Simulation summary

baddeleyite-type hafnia, Nb incorporated on the Hf sublattice complexed with a F interstitial defect, charge -1, spin 1/2, about C1 symmetry, nucleus: Nb with 7 O at 2.02 to 2.35 Å and 1 F at 2.50 Å, part of the defect and with the most spin by HSE06 (remark: transition-metal guests' couplings missed their lab check; much of the isotropic part may be the PAW potential's error; the PAW potential put a test molecule's isotropic part far off; the orbital term is left out, and may be large) -> isotropic hyperfine parameter a(⁹³Nb) -296 MHz